Calculated properties

Task: estimate the r²SCAN result for the (1 0 3) surface plane of Fe3AlSi2 (space group P4/mmm) (top layer Fe3AlSi2, then Fe3AlSi2).
Answer: E_vac − EF 4.84 eV

Task: estimate the r²SCAN result for a random solid solution of Ca3Ge0.619Sn0.381O (space group Pm-3m).
Answer: enthalpy of formation -1.76 eV/atom

Task: estimate the HSE result for the (0 1 0) surface plane of KCaBr3 (space group Pnma) (top layer Br, then Ca, from the bulk band edges).
Answer: valence band maximum below the vacuum level 7.44 eV

Task: estimate the r²SCAN result for the (0 0 1) surface plane of YCo2B2 (space group I4/mmm) (top layer a half-occupied layer of Y, then B).
Answer: surface energy per unit area 2.11 J/m2

Q: What does r2SCAN with HSE06 band edges give for a C dopant on a P site (C(P)) in Sr3Al2P4 (space group C2/c) (site 8f at 0.16 0.08 0.58, in the growth that favours it most)?
A: The E_f(q = +3, EF = E_VBM) is 1.89 eV, the E_f(q = +2, EF = E_VBM) is 1.66 eV, the E_f(q = 0, EF = E_VBM) is 2.20 eV and the E_f(q = -1, EF = E_VBM) is 2.78 eV.

Task: estimate the r2SCAN+rVV10 with HSE06 band edges result for a K dopant on a Ra site (K(Ra)) in Ra2SrSe3 (space group P-3m1) (remark: further charges may be stable).
Answer: photoluminescence linewidth at 300 K for recombination of a conduction-band electron with the defect in charge state 0 0.37 eV

Task: estimate the r²SCAN result for the (1 0 0) surface plane of Sc6Ga2O (space group Fm-3m) (top layer Sc2Ga2, then Sc4O).
Answer: E_vac − EF 3.08 eV

Task: estimate the r2SCAN with HSE06 band edges result for a vacant Ba site (Va(Ba)) in BaTiO3 (space group Amm2) (remark: By its imaginary polar vibration the perfect crystal would distort at 0 K, and these numbers are for the undistorted form).
Answer: unpaired electron count at charge +2 0.00, unpaired electron count at charge +1 1, unpaired electron count at charge 0 0.00 and unpaired electron count at charge -2 0.00

Q: What does r2SCAN+rVV10 with HSE06 band edges give for a vacant H site (Va(H)) in C4H4BrN2NaO3 (space group C2/c) (site 8f at 0.21 0.04 0.23, in equilibrium with the phases into which the crystal would decompose)?
A: The E_f(q = +1, EF = E_VBM) is -0.01 eV, the E_f(q = 0, EF = E_VBM) is 0.28 eV and the E_f(q = -1, EF = E_VBM) is 2.78 eV.

Q: What does PBE0 give for a pair made of a Zr dopant on a Ga site and an interstitial H atom (Zr(Ga)–H(i)) in monoclinic Ga2O3?
A: The binding energy of the complex (energy released on pairing) for Zr(Ga)[+1] + H(i)[+1] -> (Zr(Ga)-H(i))[+2] is -0.42 eV.

Q: What does r²SCAN give for the (1 0 1) surface plane of CaAuGa6 (space group P4/mmm) (top layer a half-occupied layer of Ca, then Ga)?
A: The surface energy per unit area is 0.77 J/m2.

Task: estimate the r2SCAN+rVV10 result for a random solid solution of (Bi0.875Ir0.125)2Te3 (space group R-3m).
Answer: enthalpy of formation -0.23 eV/atom

Task: estimate the r2SCAN with HSE06 band edges result for a Sc dopant on a Be site (Sc(Be)) in BeCN2 (space group I-4m2).
Answer: donor level (+1/0) above Ev 3.04 eV, donor level (+1/0) below Ec 1.96 eV, acceptor level (0/−1) above Ev 3.44 eV, acceptor level (0/−1) below Ec 1.57 eV, transition level (−1/−3) above Ev 3.85 eV and transition level (−1/−3) below Ec 1.15 eV

Task: estimate the r²SCAN result for a random solid solution of Ir0.5Pt0.5Ge (space group Pnma).
Answer: enthalpy of formation -0.45 eV/atom

Task: estimate the HSE result for the (1 0 1) surface plane of In2GeSe (space group I-42d) (top layer a half-occupied layer of In, then Se, from the bulk band edges).
Answer: valence band maximum below the vacuum level 5.08 eV

Task: estimate the r²SCAN result for a neutral vacant P site (Va(P)) in γ-Zn3(PO4)2 (P-rich).
Answer: formation energy 12.57 eV